Computed values

A C atom (bonded to 3 H and C) of intact adsorbed BuSH on clean (110) surface of RuAl (at a coverage of 1.00/nm²) was studied in r2SCAN+rVV10 (remark: at best metastable, as a reacted form is lower), where its shortest bond length C-H equals 1.09 Å, its longest bond length C-H equals 1.12 Å, its bond length C-C equals 1.53 Å and its height above the adsorbate-free surface's top heavy atom equals 3.2 Å.